First-principles data

the Ge(111) surface with 2/3 ML of Cl and 1/3 ML of N at a strain of +1% was studied in LDA, where its ΔE of the grafting reaction equals 0.772 eV per site, its surface ionization potential equals 5.89 eV and its electron affinity χ equals 5.89 eV.
Within r2SCAN+rVV10, brannerite-type CdV2O6 (C2/m) is found to have a total magnetic moment per atom of 0.00 Bohr magnetons per atom.